Simulation summary

V_O in a-InGaZnO4, mean of 3 O sites, each with 2 In + 1 Zn nearest neighbours
functional: HSE06
remark: a learned potential made the glass; not checked against measurements; the RPA puts such levels lower in energy; some of its traps are shallow in r2SCAN, and may ionise in a larger cell
(2+/0) thermodynamic transition level below the conduction band edge: 0.16 eV
Ec − E(+2/0), both charge states taken after any downhill hop: 0.03 eV